Calculated properties

[optB88-vdW] Nb₇SrO₉ in P4/mmm, neutral niobium vacancy defect (Vac_Nb) (site 1 of 3), 34-atom supercell, referenced to the pure elements (remark: doubtful: it includes the strain energy of another functional's geometry): formation energy = 1.40 eV
[AM05] SnPd₃Mg₂(101̄0) slab in P3̄m1, film 11.7 angstroms in thickness (remark: doubtful: it includes the strain energy of another functional's geometry): surface energy = 1.35 J m-2